Compound  Space group  Method  Highest longitudinal-optic (LO) polar mode frequency [cm⁻¹]
olivine-type CaMgGeO4  -  r2SCAN  833
hexagonal WMo2Te6  P-6m2  r²SCAN and r²SCAN+rVV10  293
BaMoSbO6  P312  r²SCAN+U and HSE06  694
trigonal LiCrS2  P-3m1  r²SCAN and PBEsol+U  424
Sr3TeSe2  P-3m1  r²SCAN and r²SCAN+rVV10  194
orthorhombic Ba2LaInO5  Cmc2_1  r2SCAN  558
Mg3MoN4  C2/m  r2SCAN  916
monoclinic Bi2O2(C4O4)  C2/m  r²SCAN and r²SCAN+rVV10  1626
Ag2Cu3F8  C2/m  r²SCAN and HSE06  528
cubic Mg3ZnS4  P-43m  r2SCAN  423
double perovskite Nd2MgIrO6  -  r²SCAN and HSE06  709
rhombohedral SrHf(BO3)2  R-3  r2SCAN  1401
cubic Ba2RuH6  Fm-3m  r2SCAN  1467
LaFeGe2O7  P21/c  r²SCAN+U and HSE06  879
witherite (BaCO3)  -  r2SCAN  1532
cubic IrSbTe  P2_13  r2SCAN  219
hexagonal NaPO3NH3  P6_3  r2SCAN  3127
orthorhombic SrCuScSeS2  Cmcm  r2SCAN  327
monoclinic Zn2Mn3O8  C2/m  r²SCAN+U and HSE06  749
monoclinic YScSi2O7  C2  r2SCAN  1128
tetragonal Cu2InAlS4  I-4  r2SCAN  450
trigonal GaAlN2  P3m1  r2SCAN  836
monoclinic Bi2Te2Se  P2_1/m  r²SCAN and r²SCAN+rVV10  167
rhombohedral In3CrF6  R-3  r²SCAN+U and HSE06  523
CsNbO3  P21/c  r2SCAN  870
WMoTe4  Cmm2  r²SCAN and r²SCAN+rVV10  285
cubic Bi12SnO20  I23  r2SCAN  634
monoclinic La2CuTiO6  P2_1/c  r²SCAN and HSE06  699
rhombohedral KNbO3  R3m  r2SCAN  819
monoclinic PdS2O7  P2_1/c  r²SCAN and HSE06  1330
GaZrSbO6  P42nm  r2SCAN  791
CoMn3O8  R-3m  r²SCAN+U+rVV10 and HSE06  719